Calculated properties

Q: What does HSEsol give for AlPtHf (P-62c)?
A: The electronic density of states near the Fermi level (within about 0.4 eV) is 0.281 states/eV per atom.

Q: What does PBEsol give for zinc incorporated on the indium sublattice (4-fold site) in In5CaO8 (F-43m) (1 in 20) (remark: doubtful: the k-mesh, or the interpolation on it, may be too coarse)?
A: The electronic density of states near the Fermi level (within about 0.4 eV) is 0.081 states/eV per atom.